DFT results

Compound, Space group, Method, Remark, Directionally averaged hole effective mass (harmonic mean) [m_e]
C2H16Ga9N, P21, r2SCAN-L, doubtful, 1.534
GeSe2, "P3121, trigonal", PBEsol+D3(BJ), -, 0.546